Simulation summary

According to HSE06@PBE, ordered Ge0.5Si0.5O2(010) [P21/c] (6.6 Å thick layer) has a calculated electronic band gap of 4.63 eV. Experiment gives bulk GeSe2 (amorphous) an optical gap of 2.18 eV (298 K, Tauc gap). At the PBE+D3(BJ) level, a two-dimensional (2D) nanosheet of GeSe2 [P-3m1] (N = 3 layers) shows a calculated electronic band gap of 0.00 eV.